DFT results

* MgO, lead at the magnesium position, charge +2, no free-carrier scattering, 1e20 defects/cm³: r2SCAN + T-matrix and Boltzmann transport (remark: this method missed its lab check on dopants that give free carriers; the defect's scattering is probably a little low) reduction of the lattice thermal conductivity at 300 K 36 %, added thermal resistivity at 300 K 11 m K/kW
* solid Cu3(C9H15N2)3 (C9H15N2 has SMILES CC(C)c1cc(C(C)C)[n-]n1), molecular crystal, space group P21/c, 4 formula units per primitive cell: rev-vdW-DF2 density 1.419 g/cm³, lattice constant along the unique axis 13.243 Å
* regular Al atom (as a self-trapping site) near the interface of amorphous Al2O3 on amorphous InGaZn4O7, 3.7 Å into the amorphous Al2O3 from interface 2, at a site bonded to 4 O, Fermi level at the VBM of amorphous InGaZn4O7: r2SCAN (remark: one site in one model; not checked against measurements) formation energy from the neutral site as built (charge 0) 0.00 eV
* exchange reaction WH3Cl2(g) + SiH4(g) → WH4Cl(g) + SiH3Cl(g): r2SCAN-D4//ωB97X-D3(BJ) (remark: not checked against measurements; strong spin-orbit coupling is left out) activation enthalpy at 298 K (from separated reactants, doublet path) 73.2 kJ/mol